scalar-relativistic r2SCAN run on neutral Kr atom interacting with a neutral Pd atom in vacuum, lowest electronic state found, head-on collision, by centre-of-mass energy (remark: not checked against measurements) finished: r_min at 1000 eV = 0.658 angstrom, r_min at 3000 eV = 0.4682 angstrom
scalar-relativistic MP2 run on neutral K atom interacting with a neutral Re atom in vacuum, lowest electronic state found, head-on collision, by centre-of-mass energy (remark: not checked against measurements; lacks spin-orbit coupling, which matters here; less sure, as one determinant describes the pair poorly) finished: r_min at 1 eV = 2.622 angstrom
scalar-relativistic MP2 run on neutral He atom interacting with a neutral Ru atom in vacuum, lowest electronic state found, head-on collision, by centre-of-mass energy (remark: not checked against measurements) finished: r_min at 1000 eV = 0.2677 angstrom
scalar-relativistic CCSD(T) run on neutral N atom interacting with a neutral Cl atom in vacuum, lowest electronic state found, head-on collision, by centre-of-mass energy (remark: not checked against measurements) finished: r_min at 1000 eV = 0.323 angstrom, r_min at 3000 eV = 0.1929 angstrom
scalar-relativistic r2SCAN run on neutral Cs atom interacting with a neutral Tl atom in vacuum, lowest electronic state found, head-on collision, by centre-of-mass energy (remark: not checked against measurements; lacks spin-orbit coupling, which matters here) finished: r_min at 1 eV = 2.539 angstrom, r_min at 3 eV = 2.308 angstrom, r_min at 10 eV = 1.980 angstrom, r_min at 30 eV = 1.660 angstrom, r_min at 100 eV = 1.325 angstrom
scalar-relativistic ωB97M-V run on neutral Zr atom interacting with a neutral Pt atom in vacuum, lowest electronic state found, head-on collision, by centre-of-mass energy (remark: not checked against measurements; lacks spin-orbit coupling, which matters here) finished: r_min at 1 eV = 1.763 angstrom, r_min at 3 eV = 1.708 angstrom, r_min at 10 eV = 1.586 angstrom, r_min at 30 eV = 1.411 angstrom, r_min at 100 eV = 1.176 angstrom
scalar-relativistic PBE0 run on neutral F atom interacting with a neutral Xe atom in vacuum, lowest electronic state found, head-on collision, by centre-of-mass energy (remark: not checked against measurements) finished: r_min at 1 eV = 1.811 angstrom, r_min at 3 eV = 1.645 angstrom, r_min at 10 eV = 1.416 angstrom, r_min at 30 eV = 1.195 angstrom, r_min at 100 eV = 0.954 angstrom, r_min at 300 eV = 0.724 angstrom
scalar-relativistic r2SCAN run on an isolated pair of neutral Sr and Ir atoms, lowest electronic state found, head-on collision, by centre-of-mass energy (remark: not checked against measurements) finished: r_min at 300 eV = 0.946 angstrom, r_min at 1000 eV = 0.707 angstrom, r_min at 3000 eV = 0.519 angstrom
scalar-relativistic Hartree-Fock run on neutral Rb atom interacting with a neutral Cs atom in vacuum, lowest electronic state found, head-on collision, by centre-of-mass energy (remark: not checked against measurements) finished: r_min at 1000 eV = 0.705 angstrom, r_min at 3000 eV = 0.4946 angstrom
scalar-relativistic LDA run on neutral Xe atom interacting with a neutral Au atom in vacuum, lowest electronic state found, head-on collision, by centre-of-mass energy (remark: not checked against measurements) finished: r_min at 1000 eV = 0.776 angstrom, r_min at 3000 eV = 0.571 angstrom
scalar-relativistic Hartree-Fock run on neutral Pd atom interacting with a neutral Lu atom in vacuum, lowest electronic state found, head-on collision, by centre-of-mass energy (remark: not checked against measurements) finished: r_min at 1000 eV = 0.714 angstrom, r_min at 3000 eV = 0.527 angstrom
scalar-relativistic ωB97M-V run on neutral Na atom interacting with a neutral Rb atom in vacuum, lowest electronic state found, head-on collision, by centre-of-mass energy (remark: not checked against measurements) finished: r_min at 1 eV = 2.253 angstrom, r_min at 3 eV = 1.947 angstrom, r_min at 10 eV = 1.598 angstrom, r_min at 30 eV = 1.286 angstrom, r_min at 100 eV = 0.942 angstrom, r_min at 300 eV = 0.698 angstrom
scalar-relativistic LDA run on an isolated pair of neutral Y and Nb atoms, lowest electronic state found, head-on collision, by centre-of-mass energy (remark: not checked against measurements) finished: r_min at 1 eV = 1.752 angstrom, r_min at 3 eV = 1.694 angstrom, r_min at 10 eV = 1.568 angstrom, r_min at 30 eV = 1.389 angstrom, r_min at 100 eV = 1.141 angstrom, r_min at 300 eV = 0.904 angstrom
scalar-relativistic ωB97M-V run on neutral C atom interacting with a neutral As atom in vacuum, lowest electronic state found, head-on collision, by centre-of-mass energy (remark: not checked against measurements) finished: r_min at 1 eV = 1.310 angstrom, r_min at 3 eV = 1.266 angstrom, r_min at 10 eV = 1.162 angstrom, r_min at 30 eV = 1.004 angstrom, r_min at 100 eV = 0.769 angstrom, r_min at 300 eV = 0.556 angstrom
scalar-relativistic ωB97M-V run on an isolated pair of neutral Ar and Ge atoms, lowest electronic state found, head-on collision, by centre-of-mass energy (remark: not checked against measurements) finished: r_min at 1000 eV = 0.519 angstrom, r_min at 3000 eV = 0.345 angstrom
scalar-relativistic LDA run on neutral B atom interacting with a neutral I atom in vacuum, lowest electronic state found, head-on collision, by centre-of-mass energy (remark: not checked against measurements) finished: r_min at 1 eV = 1.533 angstrom, r_min at 3 eV = 1.475 angstrom, r_min at 10 eV = 1.340 angstrom, r_min at 30 eV = 1.144 angstrom, r_min at 100 eV = 0.866 angstrom, r_min at 300 eV = 0.628 angstrom